Calculated properties

gaseous CoI3 / PBE0-D3(BJ) (remark: a ground state's spin is unsure) / shortest Co-I distance, centre to ligand 2.425 Å / longest center-to-ligand Co-I distance 2.548 Å / IAO atomic charge at the Co centre 0.98 e / net Bader charge on the Co center 0.86 e